Calculated properties

At the HSE level, the (0001) surface of Mg4Cu2Zn (R-3m) (14.1 Å film) shows a workfunction of 3.39 eV.
At the HSE12+SOC level, the (110) surface of Ta4Rh (I4/m) (10.1 Å film) shows a workfunction of 4.06 eV.
At the HSE12 level, the (001) surface of BaPt4In6 (I-42m) (10.0 Å film) shows a workfunction of 4.08 eV.
According to DFT-LDA, a thin film exposing the (001) face of Se (about 11 Å thick) has a workfunction of 5.09 eV.
According to TM, the (110) surface of Cu8Al (I4/mmm) (10.8 Å film) has a workfunction of 4.54 eV.
At the GGA-PBEsol level, the (010) surface of Sc2CuGe2 (C2/m) (6.0 Å film) shows a workfunction of 3.99 eV.
According to r²SCAN, the (110) surface of Hf2Pt3Pd (P4mm) (7.2 Å film) has a workfunction of 4.44 eV.
At the r2SCAN+SOC level, the (100) surface of TiMo2Ga2 (P4/mbm) (6.7 Å film) shows a workfunction of 4.28 eV.